First-principles data

Calculations on ordered Mg₀.₇₅Hg₀.₂₅S [P4̄3m] with G0W0@HSE06 yield a minimum direct energy gap Eg from HSE06-based G₀W₀ of 3.84 eV and a G0W0 offset of the lowest direct gap above the band gap (HSE06 starting point) of 0.00 eV. With r2SCAN, we obtain for Cu₂CdSiSeS₃ [Cm] an incompressibility of 78 GPa. With r2SCAN+rVV10, we obtain for ThAsTe [P4/nmm] a density ρ of 8.80 g/cc, an energy above the convex hull of competing phases of 12 meV/atom, a cohesion energy of 5.34 eV per atom and a total density of states (TDOS) at EF of 0.21 per eV per atom. With r2SCAN+U, we obtain for CaNiGe2O6 [C2/c] a net magnetic moment μ of 0.00 μB per atom. Calculations on MgAl₂Te₄ [I4̄] with diffusion Monte Carlo on cohesion (with LDA's fixed nodes) yield an atomisation energy per atom calculated with diffusion QMC of 3.40 eV per atom. Calculations on the CaCo₂Ge₂(001) surface [I4/mmm] with r2SCAN yield a work function of 1.92 eV. With AFQMC on the volume (with the RPA's size correction), we obtain for CuAlGeTe₄ [I4̄] an AFQMC bulk modulus of 42.5 GPa, an equilibrium volume V0 from auxiliary-field QMC of 29.13 Å^3/atom and an auxiliary-field quantum Monte Carlo correction to the volume of -2.1 %. Calculations on the Nb₄FeP(112) surface [I422] with r2SCAN yield a surface energy γ of 2.50 J/m2. Calculations on Hf2Ti3Ge4 [P21/c] with the RPA on formation and cohesion (on r2SCAN's orbitals) yield a cohesive energy E_coh from ACFDT-RPA of 5.42 eV per atom. Calculations on Mn₃Ga₂Al₂ [I4/mmm] with r2SCAN yield a net magnetic moment μ of 0.49 μB per atom. Calculations on Mn2GaGe [P4/mmm] with r2SCAN yield a net magnetic moment μ of 0.00 μB per atom. Calculations on V₃Zn₂N [P4₁32] (double counting: fixed, bands: pbesol, kelvin: 600) with PBEsol+DMFT at 600 K with a fixed double counting yield a spectral weight on magnetic ions normalised to the total at the poorer edge of the DMFT energy gap, assigned 0 if there is no gap or a broad band sets it of 0.00 %. With r2SCAN, we obtain for Cu₂MgIn₂S₅ [C222₁] a shear modulus of 25 GPa and a Young's modulus E of 68.2 GPa. Calculations on chalcopyrite CuAlSe₂ [I4̄2d] with G0W0@HSE06 yield a G0W0 offset of the lowest direct gap above the band gap (HSE06 starting point) of 0.00 eV. Calculations on La2C2F [C2/m] with r2SCAN+rVV10 yield a net magnetic moment μ of 0.00 μB per atom. Calculations on BaSiO₃ [P2₁/c] with r2SCAN yield a shear modulus of 35 GPa and a Young's modulus E of 90 GPa. Calculations on LiHC₂O₂ [P2₁/c] with HSE06 yield a calculated electronic band gap of 4.75 eV. With r2SCAN, we obtain for the (0001) surface of rhombohedral BiAlO3 [R3c] a surface energy γ of 1.14 J/m2. Experiment gives P (black phosphorus, Cmce) a band gap of 0.3 eV (bulk). With GW (G0W0@r2SCAN), we obtain for P [C2/m] a calculated electronic band gap of 4.27 eV. Calculations on Li₄BaBi₂ [R3̄m] with r2SCAN+rVV10 yield a density ρ of 5.35 g/cc, an energy above the convex hull of competing phases of -14 meV/atom and a cohesion energy of 2.78 eV per atom. With r2SCAN+U, we obtain for SrNi₄O₈ [R3̄m] a V/N of 12.8 Å^3/atom. With r2SCAN, we obtain for AuIn₂ [Fm3̄m] an energy difference (rutile type minus reference structure) of 152 meV/atom. With r2SCAN, we obtain for the BiRu₂O₆(0001) surface [P3̄1m] (remark: may be polar) a surface energy γ of 0.89 J/m2. Calculations on TlSe-type InGaSe2 [I4/mcm] with r2SCAN yield a density ρ of 5.45 g/cc, an energy above the convex hull of competing phases of 100 meV/atom, a cohesion energy of 3.16 eV per atom and a total density of states (TDOS) at EF of 0.02 per eV per atom.